Calculated properties

Task: estimate the LAK on r²SCAN geometries result for an O atom (bonded to 3 Ga; 2.12 Å from the defect) at an O vacancy (charge +2; the missing O was bonded to 2 Ga and 2 Zn; nearest metals Ga at 2.2 Å, Ga at 2.4 Å, Zn at 2.5 Å, Zn at 2.8 Å and Ga at 3.4 Å) in a-GaZnO (Ga:Zn = 5:1) (remark: such values missed their lab check; a learned potential made the glass).
Answer: oxygen-17 quadrupolar coupling C_Q 5.64 MHz

Task: estimate the LAK on r²SCAN geometries result for an O atom (bonded to 1 In, 1 Ga and 2 Zn; 3.09 Å from the defect) at interstitial H (charge +1; as a hydroxyl; nearest metals Ga at 2.4 Å, Zn at 2.5 Å, Ga at 2.7 Å, Zn at 2.8 Å and In at 2.9 Å) in amorphous In-Ga-Zn oxide (In:Ga:Zn = 1:1:2) (remark: such values missed their lab check; a learned potential made the glass).
Answer: oxygen-17 quadrupolar coupling C_Q 2.88 MHz

Task: estimate the HSE06 on r²SCAN geometries result for an O atom (bonded to 3 In; 1.73 Å from the defect) at interstitial H (charge -1; as a hydroxyl; nearest metals Zn at 2.4 Å, In at 2.8 Å, In at 2.9 Å, In at 3.0 Å and In at 3.1 Å) in amorphous In-Zn oxide (In:Zn = 2:1) (remark: such values missed their lab check; a learned potential made the glass; metals trap two of the electrons, and in HSE06 such forms are almost never as stable as charge +1; the sign means little, as η is near 1).
Answer: oxygen-17 quadrupolar coupling C_Q 2.23 MHz

Q: What does r2SCAN give for an O atom (bonded to 1 Ga and 2 Zn; to 2 Ga and 2 Zn without the defect; 3.40 Å from the defect) at an O vacancy (charge 0; the missing O was bonded to 2 Ga and 1 Zn; nearest metals Zn at 1.5 Å, Ga at 1.9 Å, Ga at 2.4 Å, Zn at 3.2 Å and Zn at 3.4 Å) in amorphous Ga-Zn oxide (Ga:Zn = 1:2) (remark: such values missed their lab check; a learned potential made the glass)?
A: The oxygen-17 quadrupolar coupling C_Q is 3.42 MHz and the asymmetry parameter η of the electric field gradient tensor is 0.56.

Task: estimate the r2SCAN result for an O atom (bonded to 1 In and 2 Ga; 2.83 Å from the defect) at an O vacancy (charge +2; the missing O was bonded to 1 In, 2 Ga and 1 Zn; nearest metals Ga at 1.9 Å, Zn at 2.2 Å, In at 2.3 Å, Ga at 2.4 Å and Ga at 3.5 Å) in amorphous mixed oxide of indium, gallium and zinc in the atomic proportions 1:4:1 (remark: such values missed their lab check; a learned potential made the glass; includes a lasting rearrangement of the glass).
Answer: oxygen-17 quadrupolar coupling C_Q 5.54 MHz and asymmetry parameter η of the electric field gradient tensor 0.52

Q: What does r2SCAN give for an O atom (bonded to 2 In, 1 Ga and 1 Zn; 3.29 Å from the defect) at interstitial H (charge -1; as a hydroxyl; nearest metals In at 2.5 Å, In at 2.7 Å, In at 2.8 Å, Ga at 2.8 Å and Ga at 2.9 Å) in amorphous mixed oxide of indium, gallium and zinc in the atomic proportions 10:1:1 (remark: such values missed their lab check; a learned potential made the glass; it may ionize in a larger cell; metals trap two of the electrons, and in HSE06 such forms are almost never as stable as charge +1)?
A: The oxygen-17 quadrupolar coupling C_Q is -3.34 MHz and the asymmetry parameter η of the electric field gradient tensor is 0.33.

Q: What does HSE06 on r²SCAN geometries give for an O atom (bonded to 1 In and 2 Ga; 2.33 Å from the defect) at an O vacancy (charge +2; the missing O was bonded to 2 In and 2 Ga; nearest metals Ga at 1.7 Å, Ga at 2.2 Å, In at 2.5 Å, In at 2.9 Å and Ga at 3.1 Å) in a-InGaO (In:Ga = 1:5) (remark: such values missed their lab check; a learned potential made the glass; includes a lasting rearrangement of the glass)?
A: The oxygen-17 quadrupolar coupling C_Q is 5.85 MHz.

Q: What does LAK on r²SCAN geometries give for an O atom (bonded to 1 In and 2 Ga; 3.00 Å from the defect) at an O vacancy (charge +2; the missing O was bonded to 1 In, 2 Ga and 1 Zn; nearest metals In at 1.9 Å, Ga at 2.2 Å, Zn at 2.2 Å, Ga at 2.3 Å and Zn at 2.9 Å) in amorphous mixed oxide of indium, gallium and zinc in the atomic proportions 2:1:1 (remark: such values missed their lab check; a learned potential made the glass)?
A: The oxygen-17 quadrupolar coupling C_Q is 4.59 MHz.

Task: estimate the HSE06 on r²SCAN geometries result for an O atom (bonded to 1 Ga and 2 Zn at 1.82 to 2.04 Å) in a-GaZnO (Ga:Zn = 1:5) (quenched sample no. 3, free of defects) (remark: such values missed their lab check; a learned potential made the glass; the sign means little, as η is near 1).
Answer: oxygen-17 quadrupolar coupling C_Q 4.80 MHz

Q: What does r2SCAN give for an O atom (bonded to 2 In, 1 Ga and 1 Zn at 1.98 to 2.22 Å) in amorphous mixed oxide of indium, gallium and zinc in the atomic proportions 2:1:3 (quenched sample no. 3, free of defects) (remark: such values missed their lab check; a learned potential made the glass)?
A: The oxygen-17 quadrupolar coupling C_Q is 3.94 MHz and the asymmetry parameter η of the electric field gradient tensor is 0.14.

Q: What does HSE06 on r²SCAN geometries give for an O atom (bonded to 2 In and 2 Zn; 2.96 Å from the defect) at an O vacancy holding two H (charge +2; as one H on metal and a hydroxyl; the missing O was bonded to 2 In and 2 Zn; nearest metals In at 2.1 Å, Zn at 2.1 Å, Zn at 2.4 Å, In at 2.8 Å and Zn at 3.0 Å) in a-InZnO (In:Zn = 1:2) (remark: such values missed their lab check; a learned potential made the glass)?
A: The oxygen-17 quadrupolar coupling C_Q is -0.73 MHz.

Task: estimate the HSE06 on r²SCAN geometries result for an O atom (bonded to 3 In and 1 Ga; 3.73 Å from the defect) at an O vacancy (charge 0; the missing O was bonded to 2 In, 1 Ga and 1 Zn; nearest metals Ga at 1.4 Å, In at 2.0 Å, In at 2.2 Å, Zn at 2.6 Å and Ga at 3.2 Å) in amorphous In-Ga-Zn oxide (In:Ga:Zn = 3:1:1) (remark: such values missed their lab check; a learned potential made the glass; it may ionize in a larger cell).
Answer: oxygen-17 quadrupolar coupling C_Q -1.94 MHz

Task: estimate the r2SCAN result for an O atom (bonded to 1 In and 2 Ga; 2.63 Å from the defect) at interstitial H (charge -1; as H on metal; nearest metals In at 1.7 Å, Ga at 2.7 Å, In at 2.8 Å, Ga at 2.8 Å and Ga at 3.4 Å) in a-InGaO (In:Ga = 1:1) (remark: such values missed their lab check; a learned potential made the glass; usually not the lowest form at this charge).
Answer: oxygen-17 quadrupolar coupling C_Q 4.49 MHz and asymmetry parameter η of the electric field gradient tensor 0.76

Task: estimate the HSE06 on r²SCAN geometries result for an O atom (bonded to 1 In and 3 Ga; 3.01 Å from the defect) at an O vacancy holding one H (charge -1; as H on metal; the missing O was bonded to 2 In and 1 Ga; nearest metals Ga at 1.6 Å, In at 2.4 Å, In at 2.5 Å, Ga at 3.2 Å and Ga at 3.4 Å) in amorphous In-Ga oxide (In:Ga = 1:2) (remark: such values missed their lab check; a learned potential made the glass; metals trap two of the electrons, and in HSE06 such forms are almost never as stable as charge +1; includes a lasting rearrangement of the glass).
Answer: oxygen-17 quadrupolar coupling C_Q 3.89 MHz

Q: What does r2SCAN give for an O atom (bonded to 3 In and 1 Zn; 3.52 Å from the defect) at an O vacancy (charge +2; the missing O was bonded to 3 In and 1 Zn; nearest metals Zn at 2.1 Å, In at 2.4 Å, In at 2.5 Å, In at 2.6 Å and In at 3.1 Å) in a-InZnO (In:Zn = 5:1) (remark: such values missed their lab check; a learned potential made the glass)?
A: The oxygen-17 quadrupolar coupling C_Q is 1.45 MHz and the asymmetry parameter η of the electric field gradient tensor is 0.63.

Q: What does r2SCAN give for an O atom (bonded to 2 In and 2 Zn; 3.04 Å from the defect) at an O vacancy holding one H (charge -1; as H on metal; the missing O was bonded to 1 In, 1 Ga and 1 Zn; nearest metals Ga at 1.5 Å, Zn at 1.9 Å, In at 2.0 Å, Zn at 3.4 Å and Zn at 3.7 Å) in amorphous In-Ga-Zn oxide (In:Ga:Zn = 2:1:2) (remark: such values missed their lab check; a learned potential made the glass; it may ionize in a larger cell; metals trap two of the electrons, and in HSE06 such forms are almost never as stable as charge +1; the sign means little, as η is near 1)?
A: The oxygen-17 quadrupolar coupling C_Q is 2.04 MHz and the asymmetry parameter η of the electric field gradient tensor is 0.95.